[PBEsol ΔSCF on r2SCAN+rVV10 geometries] β-Si3N4(0001) with 6.0 NH2 and 6.0 NH per nm², N atom (in F4H2NW; bonded to 2 H and W) of the adsorbed product of the step N-WF5* + NH3 → N-WF4(NH2)* + HF (earlier: WF6 binds at N-H and loses F as HF), coverage 0.67 per nm² (remark: not checked against measurements; the product may have lower forms): core-level N 1s binding-energy shift (relative to N bonded to 3 H in gaseous NH3) = -3.41 eV
[r2SCAN] Mo (Im-3m), S_i defect, p(S2) = 1 bar, compound formation neglected (remark: not checked against measurements): log10 of the solubility in S atoms per host atom (100 °C) = -50.6, log10 of the solubility in S atoms per host atom (400 °C) = -30.2, log10 of the solubility in S atoms per host atom (800 °C) = -20.7
[LDA] wurtzite-structure Al0.75Sc0.25N with 16.7% of its cation sites occupied by Ga, relaxed lattice parameters and positions (zero stress), one Al28Sc12Ga8N48 SQS, no configurational averaging: lattice constant a = 3.207 Å, lattice constant c = 5.003 Å
[PBEsol] Ni2Al3 (P-3m1), off-center O on Ni's site (remark: not checked against measurements): formation energy relative to that of O's most stable site (extreme Ni-rich limit, where a native defect costs no energy) = 0.00 eV, formation energy relative to that of O's most stable site (extreme Al-rich limit, where a native defect costs no energy) = 0.00 eV, formation energy relative to that of O's most stable site (chemical potentials midway between their two extremes) = 0.00 eV
[LC-ωPBE-D3(BJ)/SMD//B3LYP-D4] Si-N cleavage reaction in silicon nitride wet etching by aqueous OH⁻ (model cluster SiH(OH)2-NHSiH3), 3 added explicit waters, c(etchant) = 1 mol/L, along the associative path (remark: this method missed its lab check; in ωB97M-V/SMD it lies below a neighboring minimum, so is no barrier from that side): Gibbs energy of the third transition state relative to the separated reactants (Si-N breaks, 25 °C) = 39.0 kJ/mol
[RPBE ΔSCF on r2SCAN+rVV10 geometries] Ru(0001) surface with a 1/4 ML p(2×2) oxygen adlayer in hcp hollow sites, surface Ru atom (bonded to 9 Ru, and to N of the adsorbate; 0.9 Å below the adsorbate-free surface's top heavy atom) beside intact adsorbed NO, areal coverage of 0.99 per square nanometer: core-level Ru 3d5/2 binding energy (from the Fermi level, calibrated to one measured line) = 280.35 eV, core-level Ru 3d5/2 binding-energy shift (relative to the substrate's own line) = 0.36 eV
[transition-state theory with Eckart tunneling on r2SCAN-D4//ωB97X-D3(BJ)] gas-phase reaction Ti(CH3)Cl3 + HCl → TiCl4 + CH4 (remark: the same calculation in ωB97M-V missed its lab check on rates): log10 of the rate constant in cm³ molecule⁻¹ s⁻¹ (100 °C, high-pressure limit) = -18.7, log10 of the rate constant in cm³ molecule⁻¹ s⁻¹ (200 °C, high-pressure limit) = -17.6, log10 of the rate constant in cm³ molecule⁻¹ s⁻¹ (300 °C, high-pressure limit) = -16.9, log10 of the rate constant in cm³ molecule⁻¹ s⁻¹ (400 °C, high-pressure limit) = -16.3
[scalar-relativistic r2SCAN] isolated system of one neutral niobium atom and one neutral tantalum atom, minimum-energy electronic state among those found: highest occupied orbital energy (0.35 Å apart) = -4.05 eV, highest occupied orbital energy (0.4 Å apart) = -2.25 eV, highest occupied orbital energy (0.45 Å apart) = -3.53 eV, highest occupied orbital energy (0.5 Å apart) = -4.32 eV, highest occupied orbital energy (0.6 Å apart) = -4.25 eV, highest occupied orbital energy (0.7 Å apart) = -4.45 eV
[PBEsol on r2SCAN+rVV10 geometries] perovskite-structured KTaO3, stress-free, space group Pm-3m, pseudocubic axes a ≤ b ≤ c (remark: this method missed its lab check): optical permittivity along a = 5.46, optical permittivity along b = 5.46, optical permittivity along c = 5.46
[r2SCAN ΔSCF] amorphous oxide of Ga and Zn in the atomic ratio 1:5, Zn atom (neighbours O at 1.82, 1.89 and 1.95 Å; nearest metal Ga at 2.66 Å; 2.43 Å from the defect) at an O vacancy (charge +2; the missing O was bonded to 4 Zn; nearest metals Zn at 2.4 Å, Zn at 2.5 Å, Zn at 2.5 Å, Zn at 2.7 Å and Zn at 3.6 Å) (remark: not checked against measurements; a learned potential made the glass; without the cell's charged background, about 0.2 eV higher per unit of positive charge): core-level Zn 2p binding-energy shift (relative to its element's mean in the defect-free film) = 1.20 eV
[DLPNO-CCSD(T)/CBS//B3LYP-D4 plus ωB97M-V/SMD solvation with no outer waters] aqueous-phase ligand exchange equilibrium [Co(NH3)2(H2O)4]³⁺ + NH3 ⇄ [Co(NH3)3(H2O)3]³⁺ + H2O (remark: the same calculation in ωB97M-V/SMD missed its lab check; the method's mean absolute error on like measurements is 9.5 log units; a species may have a lower form): log10 of the binding constant at 25 °C = 12.2
[RPBE//rev-vdW-DF2] reaction C2H5* → CH3CH* + H* on Si-terminated ZrSi2(021) (axes c < a < b) (remark: not checked against measurements): reaction energy (each species adsorbed separately) = 0.43 eV